Calculations on ordered CaTe0.25Se0.75 in #166 with HSE06 yield a calculated band gap of 2.32 eV.
Calculations on LaTiNi2Ge2 in P-3m1 with LAK yield a calculated band gap of 0.00 eV.
Calculations on AgLaBaS3 in #63 (-1.5% uniaxial strain along [001]) with DD-RSH-CAM yield a calculated band gap of 3.21 eV.
Calculations on ZnNb2 in #139 with HISS yield a calculated band gap of 0.00 eV.
Calculations on CuPd2Zn in #225 (+0.8% biaxial strain in the (110) plane) with LDA yield a calculated band gap of 0.00 eV.
With r2SCAN+SOC, we obtain for VLiCsKTe4 in #82 a calculated band gap of 0.83 eV.
Calculations on KC2O2 in #12 with HSE06 yield a calculated band gap of 4.17 eV.
Calculations on ScLiGa2 in R-3m with HSE06 yield a calculated band gap of 0.00 eV.